We ran GGA-PBE on BaSrCoNiO5 (Pmmm) (-1.5% biaxial strain in the (100) plane) and found that its d$_{max}$ from Sr to its first coordination shell is 2.748 Å and its out-of-plane strain normal to (100) is 1.375 %.

When Li$_{2}$Sn$_{2}$C$_{3}$ (R3m) (-0.8% biaxial strain in the (0001) plane) is calculated with r²SCAN, the DOS near E$_{F}$ (about ±0.2 eV) is 0.292 states/eV per atom.

We ran r²SCAN on GaAl$_{2}$Sb$_{2}$As (P3m1) and found that its CBM effective mass is 0.07 m_0.

When GeSi7 (P-43m) (-1.2% biaxial strain in the (001) plane) is calculated with GGA-PBE, the lowest optical-branch frequency at the BZ center (negative for an imaginary mode) is 114.6 cm^-1.

When α-W$_{2}$C (P$\bar{3}$m1) (-0.8% biaxial strain in the (0001) plane) is calculated with GGA-PBEsol, the volume per atom is 12.2 Å^3/atom.

We ran LDA on LiBiF4 (R-3m) and found that its single-crystal elastic constant C33 is 47.45 GPa, its single-crystal elastic constant C44 is 32.01 GPa, its Hill-averaged Poisson ratio is 0.339, its polycrystalline longitudinal sound velocity is 3.689 km/s, its speed of sound (shear waves, polycrystal) is 1.820 km/s and its elastic Debye temperature θ$_{D}$ is 260.4 K.

When Y$_{2}$MnFePb$_{2}$ (P$\bar{4}$m2) is calculated with RPBE, the DOS(E$_{F}$) is 0.855 states/eV per atom, the spin polarisation in the vicinity of the Fermi level is -61.03 % and the largest local magnetic moment (spin contribution) is 3.794 μB.

When Al$_{2}$InGa$_{3}$N$_{3}$P$_{3}$ (P31m) is calculated with MACE-MPA-0 (machine-learned potential), the single-crystal elastic constant C44 is 40.54 GPa, the Hill-averaged Poisson ratio is 0.278, the Vickers hardness (empirical model) is 6.900 GPa, the polycrystalline longitudinal sound velocity is 5.790 km/s, the speed of sound (shear waves, polycrystal) is 3.209 km/s and the elastic Debye temperature θ$_{D}$ is 422.4 K.